Calculated properties

When MoScO2 (C2/c) is calculated with r2SCAN+U (remark: without scattering by spins), the lattice thermal conductivity along a at 300 K by the Boltzmann equation in r2SCAN+U is 27.44 W/(m K), the lattice thermal conductivity along b at 300 K by the Boltzmann equation in r2SCAN+U is 20.27 W/(m K), the lattice thermal conductivity along c at 300 K by the Boltzmann equation in r2SCAN+U is 21.42 W/(m K), the lattice thermal conductivity in its best direction at 300 K by the Boltzmann equation in r2SCAN+U is 27.89 W/(m K) and the mean lattice thermal conductivity with one isotope of each element at 300 K by the Boltzmann equation in r2SCAN+U is 24.63 W/(m K).